Simulation summary

We ran PBEsol on a neutral Br-site vacancy (v_Br) (next to 3 V) in a sheet of V2CdBr6 (27-site supercell, all Δμ = 0 relative to the elemental phases) (remark: not the ground state) and found that its E_form is 3.52 eV.
When a sheet of Te2Se in R3m (1 layer) is calculated with rVV10, the electron band mass is 0.10 mₑ.